Bi2TeSe (P3m1), W substituting for Bi (site 1 of 6), 5.56% W
functional: rev-vdW-DF2
a-axis length: 4.349 Å
unit-cell parameter c: 23.24 Å
mean distance between the dopant and its 6 nearest neighbours: 2.668 Å
relative change in mean atomic volume: -1.645 %

monoclinic Co2 Ni1 Si6 (C2/m), Pt_{Ni}, 1 out of 4
functional: DFT (PBE)
a-axis length: 5.396 Å
lattice constant b: 5.392 Å
unit-cell parameter c: 8.583 Å
mean distance between the dopant and its 8 nearest neighbours: 2.469 Å
relative change in mean atomic volume: 1.840 %

monoclinic C1 N2 Ti3 (C2/c)
functional: DFT (PBEsol)
a-axis length: 5.188 Å
lattice constant b: 8.978 Å
unit-cell parameter c: 5.187 Å
D_calc: 5.359 g/cm^3
average nearest-neighbour interatomic distance: 2.105 Å
β angle of the conventional unit cell: 109.6 degrees

tetragonal ordered Sn0.25Ge0.75Se2 (P-4), Si_{Ge} (site 1 of 2), 1 out of 6
functional: DFT (PBEsol)
a-axis length: 5.827 Å
unit-cell parameter c: 9.762 Å
mean distance between the dopant and its 4 nearest neighbours: 2.288 Å
relative change in mean atomic volume: -0.479 %